Relaxed structures from a DFT study of Y in place of Ti at the head-to-tail 90° domain wall on (101) in tetragonal PbTiO3

They can include metastable forms and reference structures, such as a clean host or a free molecule. Learned potentials proposed many of the starting structures, and made any amorphous part.

The defect with the wall at one place (O156Pb52Ti51Y, charge -1), relaxed in r2SCAN+rVV10:
260
Lattice="5.7218 7.7498 0 -5.7218 7.7498 0 3.3436 -0.0001 37.0891" pbc="T T T"
O -1.323 1.938 0.442
O -4.2 5.813 0.388
O -1.323 5.813 0.442
O 1.523 5.813 0.389
O -4.199 9.688 0.388
O -1.323 9.688 0.442
O 1.523 9.688 0.388
O -1.324 13.563 0.442
O 0.128 3.876 1.806
O 0.128 7.751 1.806
O 5.85 7.751 1.806
O 0.129 11.626 1.806
Ti -0.06 1.938 2.063
Ti -0.06 5.813 2.063
Ti -0.06 9.688 2.063
Ti -0.06 13.563 2.062
Pb 2.7 3.876 2.192
Pb -3.022 7.751 2.192
Pb 2.7 7.75 2.192
Pb 2.7 11.625 2.192
O 1.482 1.939 3.234
O 1.482 5.813 3.235
O 1.482 9.688 3.234
O 1.482 13.563 3.233
O -1.383 5.813 3.252
O 4.34 5.813 3.252
O -1.383 9.688 3.252
O 4.339 9.688 3.252
O 2.8 3.876 4.648
O -2.922 7.751 4.648
O 2.8 7.751 4.648
O 2.799 11.625 4.648
Ti -3.165 5.813 4.919
Ti 2.556 5.813 4.921
Ti -3.166 9.689 4.92
Ti 2.556 9.688 4.92
Pb -0.421 3.876 5.037
Pb -0.421 7.751 5.037
Pb 5.301 7.751 5.035
Pb -0.42 11.626 5.035
O 1.242 1.94 6.092
O -1.609 5.813 6.086
O 1.242 5.813 6.093
O 4.114 5.813 6.085
O -1.608 9.688 6.086
O 1.242 9.687 6.092
O 4.114 9.689 6.086
O 1.24 13.563 6.088
O -0.306 3.877 7.506
O -0.306 7.75 7.506
O 5.418 7.752 7.505
O -0.304 11.625 7.505
Ti -0.553 1.938 7.777
Ti -0.554 5.813 7.779
Ti -0.553 9.689 7.777
Ti -0.552 13.563 7.775
Pb 2.19 3.878 7.904
Pb 2.19 7.749 7.904
Pb -3.53 7.753 7.899
Pb 2.192 11.623 7.899
O 1.01 1.941 8.936
O -1.869 5.813 8.949
O 1.009 5.813 8.941
O 3.859 5.813 8.95
O -1.867 9.691 8.949
O 1.01 9.686 8.936
O 3.855 9.686 8.949
O 1.016 13.563 8.926
O 2.303 3.877 10.362
O 2.304 7.749 10.362
O -3.418 7.753 10.355
O 2.304 11.624 10.355
Ti 2.065 1.941 10.638
Ti 2.062 5.813 10.645
Ti 2.065 9.686 10.638
Ti 2.069 13.563 10.628
Pb -0.914 3.874 10.761
Pb 4.808 7.75 10.759
Pb -0.914 7.753 10.761
Pb -0.914 11.627 10.759
O 0.738 1.942 11.8
O -2.102 5.813 11.795
O 0.736 5.813 11.809
O 3.617 5.813 11.8
O -2.104 9.684 11.799
O 0.739 9.685 11.8
O 3.618 9.692 11.799
O 0.731 13.563 11.774
O -0.79 3.878 13.21
O -0.79 7.748 13.21
O 4.93 7.756 13.209
O -0.791 11.62 13.209
Ti -0.976 5.813 13.492
Ti 4.738 5.813 13.494
Ti -0.991 9.684 13.5
Ti 4.731 9.692 13.5
Pb 1.764 3.874 13.623
Pb -3.965 7.758 13.582
Pb 1.764 7.752 13.623
Pb 1.757 11.617 13.583
O 0.539 1.95 14.641
O 0.551 5.813 14.647
O 0.539 9.677 14.641
O 0.577 13.563 14.564
O -2.323 5.813 14.663
O 3.414 5.813 14.694
O -2.327 9.697 14.682
O 3.395 9.679 14.682
O -3.824 7.759 15.998
O 1.898 11.617 15.999
O 1.93 3.874 16.055
O 1.93 7.752 16.055
Ti 1.881 1.926 16.341
Ti 1.893 5.813 16.348
Ti 1.881 9.7 16.341
Ti 1.936 13.563 16.266
Pb 4.714 7.782 16.434
Pb -1.009 11.594 16.435
Pb -1.004 3.877 16.47
Pb -1.003 7.749 16.47
O 0.47 13.563 17.33
O 0.45 1.981 17.526
O -2.401 5.813 17.479
O 0.466 5.813 17.541
O 3.305 5.813 17.489
O -2.432 9.598 17.486
O 0.45 9.644 17.527
O 3.29 9.777 17.486
O -0.948 3.901 18.922
O -0.948 7.725 18.922
O 4.697 7.926 18.859
O -1.024 11.45 18.86
Ti -0.688 5.813 19.211
Y 5.066 5.813 19.209
Ti -0.694 9.65 19.217
Ti 5.028 9.725 19.216
Pb 2.241 3.849 19.367
Pb -3.418 7.747 19.385
Pb 2.241 7.777 19.367
Pb 2.304 11.629 19.386
O 0.618 1.931 20.409
O -2.196 5.813 20.421
O 0.58 5.813 20.427
O -2.262 9.643 20.415
O 0.618 9.694 20.41
O 3.459 9.733 20.414
O 3.289 5.814 20.462
O 0.865 13.564 20.677
O 2.128 3.862 21.86
O -3.517 7.775 21.901
O 2.128 7.763 21.861
O 2.204 11.6 21.901
Ti 2.424 1.954 22.114
Ti 2.397 5.813 22.117
Ti 2.423 9.672 22.113
Ti 2.379 13.563 22.06
Pb -0.367 3.893 22.216
Pb -0.367 7.732 22.216
Pb 5.439 7.735 22.239
Pb -0.282 11.64 22.24
O 0.842 1.92 23.286
O -1.99 5.813 23.293
O 0.808 5.813 23.276
O 3.72 5.813 23.299
O -1.993 9.72 23.3
O 0.842 9.706 23.286
O 3.729 9.656 23.3
O 0.881 13.562 23.362
O -0.481 3.868 24.699
O 5.25 7.745 24.72
O -0.481 7.758 24.699
O -0.471 11.631 24.72
Ti -0.236 5.813 24.935
Ti 5.516 5.813 24.976
Pb -2.955 7.732 25.033
Ti -0.214 9.689 24.95
Ti 5.508 9.686 24.95
Pb 2.766 11.643 25.033
Pb 2.767 3.881 25.061
Pb 2.767 7.744 25.061
O 1.083 1.944 26.145
O -1.802 5.813 26.121
O 1.069 5.813 26.131
O 3.926 5.813 26.137
O -1.789 9.692 26.127
O 1.083 9.681 26.145
O 3.933 9.683 26.127
O 1.084 13.562 26.183
O 2.62 3.877 27.554
O 2.621 7.748 27.554
O -3.098 7.751 27.554
O 2.624 11.624 27.554
Ti 2.887 1.935 27.791
Ti 2.887 5.813 27.803
Ti 2.887 9.691 27.79
Ti 2.878 13.563 27.796
Pb 0.146 3.878 27.901
Pb 0.146 7.747 27.901
Pb 5.869 7.755 27.91
Pb 0.148 11.62 27.909
O 1.312 1.939 28.974
O -1.535 5.813 28.982
O 1.309 5.813 28.973
O 4.189 5.813 28.992
O -1.535 9.688 28.985
O 1.312 9.687 28.974
O 4.187 9.687 28.985
O 1.316 13.563 28.984
O 0.009 3.876 30.398
O 0.009 7.75 30.398
O 5.732 7.751 30.402
O 0.01 11.624 30.402
Ti 0.27 5.813 30.646
Ti 0.272 9.686 30.645
Ti 5.994 9.689 30.645
Ti 5.993 5.813 30.65
Pb 3.255 3.873 30.754
Pb -2.467 7.75 30.751
Pb 3.255 7.753 30.754
Pb 3.254 11.625 30.751
O 1.579 1.94 31.831
O -1.303 5.813 31.818
O 1.577 5.813 31.83
O 4.42 5.813 31.822
O -1.302 9.687 31.82
O 1.579 9.686 31.831
O 4.42 9.689 31.819
O 1.578 13.563 31.836
O 3.119 3.876 33.244
O -2.603 7.751 33.243
O 3.119 7.75 33.243
O 3.118 11.625 33.243
Ti 3.363 1.938 33.495
Ti 3.364 5.813 33.496
Ti 3.363 9.688 33.495
Ti 3.362 13.563 33.495
Pb 0.629 3.876 33.6
Pb 0.629 7.75 33.6
Pb 6.351 7.751 33.6
Pb 0.629 11.625 33.6
O 1.799 1.938 34.662
O -1.042 5.813 34.679
O 1.799 5.813 34.662
O 4.681 5.813 34.682
O -1.041 9.687 34.68
O 1.799 9.688 34.662
O 4.681 9.688 34.68
O 1.799 13.563 34.663
O 0.48 3.876 36.069
O 0.48 7.75 36.069
O 6.202 7.751 36.069
O 0.48 11.625 36.069
Ti 0.653 5.813 36.341
Ti 6.375 5.813 36.341
Ti 0.653 9.688 36.341
Ti 6.375 9.688 36.341
Pb 3.628 3.875 36.424
Pb -2.094 7.75 36.424
Pb 3.628 7.751 36.424
Pb 3.628 11.626 36.424

The defect with the wall at one place (O156Pb52Ti51Y, charge -1), relaxed in r2SCAN+rVV10:
260
Lattice="5.7218 7.7498 0 -5.7218 7.7498 0 3.1135 -0.0001 37.0891" pbc="T T T"
O 1.311 1.938 0.387
O -1.535 5.813 0.44
O 1.311 5.813 0.388
O 4.187 5.813 0.439
O -1.535 9.688 0.439
O 1.311 9.688 0.387
O 4.187 9.688 0.439
O 1.31 13.563 0.387
O -0.082 3.876 1.804
O -0.082 7.751 1.804
O 5.64 7.751 1.804
O -0.082 11.625 1.804
Ti -0.273 1.938 2.058
Ti -0.273 5.813 2.058
Ti -0.273 9.688 2.058
Ti -0.273 13.563 2.058
Pb 2.486 3.876 2.186
Pb -3.236 7.751 2.186
Pb 2.486 7.751 2.186
Pb 2.486 11.625 2.186
O 1.271 1.939 3.231
O -1.594 5.813 3.25
O 1.271 5.813 3.232
O 4.128 5.813 3.249
O -1.594 9.688 3.249
O 1.271 9.688 3.231
O 4.128 9.688 3.249
O 1.271 13.563 3.23
O 2.592 3.876 4.644
O -3.131 7.751 4.644
O 2.592 7.751 4.644
O 2.591 11.626 4.644
Ti -3.374 5.813 4.914
Ti 2.348 5.813 4.914
Ti -3.374 9.689 4.914
Ti 2.348 9.688 4.914
Pb -0.63 3.876 5.029
Pb -0.63 7.75 5.029
Pb 5.093 7.751 5.027
Pb -0.629 11.625 5.027
O 1.035 1.94 6.088
O -1.816 5.813 6.081
O 1.036 5.813 6.089
O 3.908 5.813 6.079
O -1.815 9.688 6.08
O 1.035 9.687 6.088
O 3.907 9.689 6.08
O 1.033 13.563 6.085
O -0.508 3.877 7.5
O -0.508 7.75 7.5
O 5.215 7.752 7.498
O -0.506 11.625 7.498
Ti -0.756 1.938 7.768
Ti -0.757 5.813 7.77
Ti -0.756 9.688 7.768
Ti -0.754 13.563 7.765
Pb 1.989 3.878 7.894
Pb 1.989 7.749 7.894
Pb -3.732 7.753 7.891
Pb 1.99 11.623 7.891
O 0.808 1.94 8.931
O -2.069 5.813 8.943
O 0.807 5.813 8.934
O 3.657 5.813 8.94
O -2.068 9.689 8.941
O 0.808 9.686 8.931
O 3.653 9.687 8.94
O 0.813 13.563 8.922
O -3.613 7.752 10.349
O 2.109 11.624 10.348
O 2.109 3.877 10.353
O 2.11 7.75 10.353
Ti 1.865 1.941 10.626
Ti 1.863 5.813 10.633
Ti 1.865 9.686 10.626
Ti 1.867 13.563 10.618
Pb 4.609 7.748 10.747
Pb -1.112 11.628 10.747
Pb -1.113 3.875 10.751
Pb -1.113 7.752 10.751
O 0.547 1.945 11.795
O -2.296 5.813 11.788
O 0.548 5.813 11.803
O 3.427 5.813 11.783
O -2.296 9.684 11.785
O 0.548 9.682 11.795
O 3.426 9.692 11.785
O 0.54 13.563 11.77
O -0.992 3.879 13.209
O -0.992 7.748 13.209
O 4.733 7.755 13.2
O -0.989 11.621 13.2
Ti -1.221 5.813 13.484
Ti 4.507 5.813 13.481
Ti -1.222 9.687 13.484
Ti 4.5 9.689 13.484
Pb 1.514 3.875 13.624
Pb -4.207 7.763 13.589
Pb 1.514 7.751 13.624
Pb 1.514 11.612 13.589
O 0.322 1.944 14.648
O 0.322 9.682 14.648
O 0.358 13.563 14.581
O -2.545 5.813 14.654
O 0.328 5.813 14.657
O 3.192 5.813 14.661
O -2.54 9.704 14.657
O 3.182 9.672 14.657
O -4.071 7.758 16.009
O 1.65 11.618 16.009
O 1.655 3.869 16.069
O 1.656 7.757 16.069
Ti 1.523 13.563 16.28
Ti 1.446 1.925 16.37
Pb 4.173 3.834 16.432
Ti 1.453 5.813 16.37
Pb 4.173 7.792 16.431
Ti 1.446 9.7 16.37
Pb -1.525 7.752 16.46
Pb 4.196 11.623 16.46
O 0.164 13.563 17.403
O -2.726 5.813 17.475
O 2.959 5.813 17.457
O -2.776 9.611 17.477
O 2.946 9.765 17.477
O 0.104 1.971 17.571
O 0.127 5.813 17.587
O 0.105 9.654 17.572
O 4.28 3.696 18.882
O -1.36 7.726 18.933
O 4.28 7.93 18.882
O 4.362 11.65 18.933
Ti -1.146 5.813 19.212
Y 4.611 5.813 19.196
Ti -1.148 9.65 19.229
Ti 4.574 9.725 19.229
Pb 1.769 3.851 19.39
Pb -3.884 7.744 19.4
Pb 1.769 7.775 19.389
Pb 1.838 11.633 19.4
O 3.02 1.89 20.427
O 0.135 5.813 20.438
O 0.179 9.688 20.425
O 3.02 9.736 20.426
O 5.901 9.687 20.425
O 3.085 13.563 20.426
O 2.847 5.814 20.474
O 0.43 13.564 20.663
O 1.682 3.862 21.867
O 1.681 7.764 21.868
O 7.477 7.774 21.902
O 1.755 11.602 21.902
Ti 1.97 1.952 22.118
Ti 1.949 5.813 22.121
Ti 1.97 9.673 22.118
Ti 1.923 13.563 22.067
Pb -0.821 3.899 22.212
Pb -0.822 7.727 22.212
Pb 4.982 7.741 22.237
Pb -0.74 11.634 22.237
O 3.278 1.97 23.304
O 0.36 5.813 23.282
O 3.271 5.813 23.306
O 0.393 9.708 23.292
O 3.278 9.656 23.304
O 6.115 9.667 23.292
O 3.283 13.562 23.294
O 6.153 5.813 23.36
O 4.8 3.881 24.721
O 4.8 7.744 24.721
O -0.93 7.758 24.705
O 4.792 11.618 24.705
Ti -0.682 5.813 24.937
Ti 5.066 5.813 24.975
Pb -3.403 7.733 25.035
Ti -0.662 9.688 24.952
Ti 5.06 9.687 24.952
Pb 2.319 11.642 25.035
Pb 2.319 3.881 25.061
Pb 2.32 7.745 25.061
O 3.484 1.943 26.13
O 0.621 5.813 26.136
O 3.479 5.813 26.14
O 0.634 9.682 26.149
O 3.484 9.682 26.13
O 6.356 9.693 26.149
O 3.471 13.562 26.123
O 6.356 5.813 26.182
O 2.174 3.877 27.558
O 2.174 7.748 27.558
O 7.899 7.751 27.556
O 2.177 11.624 27.556
Ti 2.442 1.935 27.792
Ti 2.442 5.813 27.804
Ti 2.442 9.691 27.792
Ti 2.433 13.563 27.797
Pb -0.298 3.878 27.9
Pb -0.298 7.747 27.9
Pb 5.425 7.755 27.908
Pb -0.297 11.62 27.908
O 3.741 1.938 28.987
O 0.864 5.813 28.975
O 3.743 5.813 28.995
O 6.592 5.813 28.984
O 0.866 9.687 28.976
O 3.741 9.688 28.987
O 6.588 9.688 28.976
O 3.741 13.563 28.984
O 5.288 3.875 30.404
O -0.436 7.75 30.4
O 5.287 7.751 30.404
O 5.286 11.626 30.4
Ti -0.173 5.813 30.646
Ti 5.55 5.813 30.649
Ti -0.171 9.686 30.645
Ti 5.551 9.689 30.645
Pb -2.91 7.75 30.75
Pb 2.812 11.625 30.749
Pb 2.812 3.873 30.753
Pb 2.812 7.753 30.753
O 3.976 1.937 31.82
O 1.134 5.813 31.832
O 3.976 5.813 31.823
O 6.856 5.813 31.836
O 1.136 9.686 31.832
O 3.976 9.689 31.82
O 6.858 9.69 31.832
O 3.975 13.563 31.819
O 2.676 3.875 33.245
O 2.676 7.751 33.245
O 8.397 7.75 33.244
O 2.675 11.625 33.244
Ti 2.921 1.938 33.494
Ti 2.922 5.813 33.495
Ti 2.921 9.688 33.494
Ti 2.92 13.563 33.494
Pb 0.187 3.876 33.597
Pb 0.187 7.75 33.597
Pb 5.909 7.751 33.597
Pb 0.187 11.625 33.597
O 4.238 1.938 34.681
O 1.356 5.813 34.662
O 4.238 5.813 34.682
O 7.078 5.813 34.663
O 1.356 9.688 34.662
O 4.238 9.689 34.681
O 7.078 9.688 34.662
O 4.237 13.563 34.68
O 5.76 3.876 36.069
O 0.038 7.75 36.069
O 5.76 7.751 36.069
O 5.76 11.626 36.069
Ti 0.21 5.813 36.338
Ti 5.932 5.813 36.338
Ti 0.21 9.688 36.338
Ti 5.932 9.688 36.338
Pb 3.185 3.875 36.42
Pb -2.537 7.75 36.419
Pb 3.185 7.751 36.42
Pb 3.185 11.626 36.419

The defect with the wall at one place (O156Pb52Ti51Y, charge -1), relaxed in r2SCAN+rVV10:
260
Lattice="5.7218 7.7498 0 -5.7218 7.7498 0 2.8701 -0.0001 37.0891" pbc="T T T"
O 1.318 1.938 0.383
O -1.527 5.813 0.436
O 1.318 5.813 0.384
O 4.195 5.813 0.435
O -1.527 9.688 0.435
O 1.318 9.688 0.383
O 4.195 9.688 0.435
O 1.318 13.563 0.383
O -0.077 3.876 1.8
O -0.077 7.751 1.801
O 5.645 7.751 1.8
O -0.077 11.626 1.8
Ti -0.265 1.938 2.059
Ti -0.265 5.813 2.06
Ti -0.265 9.688 2.059
Ti -0.265 13.563 2.059
Pb 2.496 3.876 2.19
Pb -3.226 7.75 2.19
Pb 2.496 7.751 2.19
Pb 2.496 11.626 2.19
O 1.276 1.938 3.23
O -1.589 5.813 3.246
O 1.276 5.813 3.23
O 4.133 5.813 3.245
O -1.589 9.688 3.246
O 1.276 9.688 3.23
O 4.133 9.688 3.246
O 1.276 13.563 3.23
O 2.594 3.876 4.643
O -3.128 7.751 4.643
O 2.594 7.751 4.643
O 2.593 11.626 4.643
Ti -3.371 5.813 4.918
Ti 2.352 5.813 4.917
Ti -3.37 9.688 4.917
Ti 2.351 9.688 4.917
Pb -0.625 3.876 5.034
Pb -0.625 7.75 5.034
Pb 5.097 7.751 5.034
Pb -0.624 11.625 5.034
O 1.036 1.939 6.087
O -1.814 5.813 6.081
O 1.037 5.813 6.088
O 3.909 5.813 6.078
O -1.813 9.688 6.08
O 1.036 9.688 6.088
O 3.909 9.689 6.08
O 1.035 13.563 6.087
O -0.511 3.876 7.5
O -0.51 7.75 7.5
O 5.211 7.751 7.499
O -0.51 11.625 7.499
Ti -0.758 1.939 7.773
Ti -0.758 5.813 7.774
Ti -0.758 9.688 7.773
Ti -0.757 13.563 7.771
Pb 1.989 3.876 7.902
Pb -3.733 7.752 7.902
Pb 1.989 7.75 7.902
Pb 1.989 11.625 7.902
O 0.803 1.939 8.934
O -2.073 5.813 8.943
O 0.803 5.813 8.934
O 3.649 5.813 8.938
O -2.074 9.687 8.941
O 0.803 9.688 8.934
O 3.648 9.689 8.941
O 0.804 13.563 8.931
O 2.1 3.875 10.355
O -3.623 7.751 10.355
O 2.1 7.751 10.355
O 2.099 11.625 10.354
Ti 1.856 1.939 10.635
Ti 1.857 5.813 10.635
Ti 1.856 9.687 10.635
Ti 1.855 13.563 10.632
Pb -1.12 3.876 10.761
Pb -1.12 7.75 10.761
Pb 4.603 7.75 10.758
Pb -1.119 11.626 10.758
O 0.537 1.944 11.801
O -2.307 5.813 11.792
O 0.54 5.813 11.803
O 3.421 5.813 11.779
O -2.307 9.685 11.789
O 0.537 9.683 11.801
O 3.415 9.691 11.789
O 0.533 13.563 11.79
O -1.01 3.878 13.213
O -1.01 7.748 13.213
O 4.716 7.754 13.205
O -1.006 11.622 13.205
Ti -1.249 5.813 13.495
Ti 4.488 5.813 13.487
Ti -1.238 9.686 13.493
Ti 4.484 9.691 13.493
Pb 1.503 3.875 13.628
Pb -4.224 7.76 13.623
Pb 1.503 7.751 13.628
Pb 1.498 11.616 13.623
O 3.153 5.813 14.633
O 0.32 13.563 14.628
O 0.303 1.938 14.659
O -2.572 5.813 14.662
O 0.303 5.813 14.654
O -2.559 9.697 14.661
O 0.303 9.689 14.659
O 3.162 9.679 14.661
O -4.105 7.755 16.048
O 1.618 11.621 16.048
O 1.628 3.869 16.064
O 1.627 7.758 16.064
Ti 1.462 13.563 16.326
Ti 1.408 1.936 16.385
Ti 1.393 5.813 16.361
Pb 4.135 7.801 16.441
Ti 1.408 9.69 16.385
Pb -1.587 11.576 16.441
Pb -1.565 3.868 16.478
Pb -1.565 7.758 16.478
O 2.926 5.814 17.42
O -2.754 5.814 17.51
O -2.787 9.627 17.505
O 2.935 9.748 17.505
O 0.148 13.562 17.493
O 0.086 2.003 17.569
O 0.094 5.813 17.586
O 0.086 9.624 17.57
O -1.412 3.902 18.926
O -1.411 7.724 18.927
O 4.318 7.937 18.861
O -1.406 11.439 18.861
Ti -1.404 5.813 19.213
Y 4.365 5.813 19.195
Ti -1.39 9.652 19.249
Ti 4.332 9.724 19.249
Pb 1.505 0.011 19.399
Pb 1.399 3.885 19.396
Pb 1.398 7.741 19.396
Pb 1.506 11.615 19.399
O 2.866 1.916 20.444
O -0.02 5.813 20.413
O 0.033 9.655 20.414
O 2.866 9.709 20.444
O 5.755 9.722 20.414
O 2.929 13.563 20.442
O 2.668 5.814 20.518
O 0.292 13.563 20.577
O 1.447 3.866 21.878
O 1.446 7.76 21.879
O 7.251 7.778 21.878
O 1.53 11.598 21.877
Ti 1.724 1.959 22.102
Ti 1.723 5.813 22.119
Ti 1.724 9.666 22.102
Ti 1.677 13.563 22.064
Pb -1.073 3.913 22.209
Pb -1.074 7.712 22.209
Pb 4.719 7.767 22.248
Pb -1.003 11.608 22.248
O 3.035 1.978 23.297
O 0.113 5.813 23.279
O 3.034 5.813 23.328
O 5.907 5.813 23.321
O 3.035 9.647 23.296
O 0.151 9.717 23.281
O 5.873 9.659 23.281
O 3.045 13.563 23.287
O 4.56 3.881 24.7
O 4.56 7.744 24.7
O -1.171 7.76 24.697
O 4.551 11.615 24.697
Ti -0.922 5.813 24.93
Ti -0.907 9.684 24.947
Ti 4.815 9.692 24.947
Ti 4.812 5.813 24.959
Pb -3.651 7.735 25.033
Pb 2.071 11.64 25.033
Pb 2.071 3.881 25.054
Pb 2.071 7.745 25.054
O 3.245 1.947 26.123
O 0.382 5.813 26.128
O 3.246 5.813 26.139
O 0.394 9.683 26.138
O 3.245 9.678 26.123
O 6.116 9.692 26.138
O 3.229 13.563 26.114
O 6.115 5.813 26.153
O 7.658 7.752 27.543
O 1.936 11.624 27.543
O 1.933 3.877 27.552
O 1.933 7.748 27.552
Ti 2.2 1.936 27.787
Ti 2.2 5.813 27.801
Ti 2.2 9.689 27.787
Ti 2.193 13.563 27.789
Pb -0.541 3.879 27.899
Pb -0.541 7.746 27.899
Pb 5.181 7.754 27.904
Pb -0.54 11.621 27.904
O 3.501 1.937 28.979
O 0.623 5.813 28.968
O 3.502 5.813 28.99
O 6.349 5.813 28.97
O 0.626 9.688 28.966
O 3.501 9.688 28.979
O 6.347 9.687 28.967
O 3.5 13.563 28.975
O 5.049 3.875 30.393
O -0.674 7.75 30.392
O 5.049 7.751 30.393
O 5.048 11.626 30.392
Ti -0.413 5.813 30.643
Ti 5.308 5.813 30.644
Ti -0.411 9.687 30.641
Ti 5.311 9.689 30.641
Pb -3.151 7.75 30.749
Pb 2.57 11.625 30.749
Pb 2.571 3.873 30.751
Pb 2.571 7.752 30.751
O 3.738 1.937 31.814
O 0.897 5.813 31.825
O 3.739 5.813 31.817
O 6.618 5.813 31.825
O 0.897 9.687 31.824
O 3.738 9.688 31.814
O 6.619 9.689 31.824
O 3.737 13.563 31.812
O 2.44 3.875 33.238
O 2.44 7.751 33.238
O 8.161 7.75 33.236
O 2.439 11.625 33.236
Ti 2.684 1.938 33.492
Ti 2.684 5.813 33.493
Ti 2.683 9.688 33.492
Ti 2.682 13.563 33.492
Pb -0.052 3.875 33.597
Pb -0.051 7.75 33.597
Pb 5.67 7.751 33.597
Pb -0.052 11.625 33.597
O 4.002 1.937 34.675
O 1.12 5.813 34.657
O 4.002 5.813 34.676
O 6.842 5.813 34.656
O 1.12 9.688 34.656
O 4.002 9.688 34.675
O 6.842 9.688 34.656
O 4.002 13.563 34.674
O 5.525 3.875 36.063
O -0.197 7.75 36.063
O 5.525 7.751 36.063
O 5.525 11.625 36.063
Ti -0.026 5.813 36.337
Ti 5.696 5.813 36.337
Ti -0.026 9.688 36.337
Ti 5.696 9.688 36.337
Pb 2.948 3.875 36.422
Pb -2.774 7.75 36.422
Pb 2.948 7.751 36.422
Pb 2.948 11.625 36.422
